r²SCAN run on Na2NiSnO4 [P2/m, no. 10], spins up-up-down finished: largest local spin magnetic moment μ_spin = 1.648 Bohr magnetons, energy measured from the state obtained with initially parallel spins = -3.492 meV per Ni atom
DFT-LDA run on TiFe2Si [Fm-3m], on the lattice of TiFe2Ge finished: largest local spin magnetic moment μ_spin = 0.000 Bohr magnetons, Poisson's ratio (Hill) = 0.236, polycrystalline longitudinal sound velocity = 7.734 km/s, isotropic aggregate V_S = 4.548 km/s, θ_D from the mean sound velocity = 667.5 K
HSE run on RuAlO3 [R-3, no. 148] finished: largest local spin magnetic moment μ_spin = 0.880 Bohr magnetons
HSE run on C10H24N2NiO6 [C2], at 1 GPa finished: largest local spin magnetic moment μ_spin = 1.739 Bohr magnetons